Simulation summary

When a V_O–2H complex near the HfO2/Ge(001) interface (depth 0.4 Å into a-HfO2 above interface 1, the upper Ge(001) face) is calculated with HSE06 (remark: one site in one model; includes a wider rearrangement of the stack; not checked against measurements), the binding energy (positive if bound) relative to 2 separate atoms of interstitial H 1.4 Å into the amorphous HfO2 (Fermi level at the CBM of Ge) is -0.20 eV.